Formula	Space group	Method	Average distance between Pt and its 4 nearest neighbours [angstrom]	Average distance between Ni and its 4 nearest neighbours [angstrom]
monoclinic PtNiBaP3	P21/c, monoclinic	DFT-PBEsol	2.310	2.232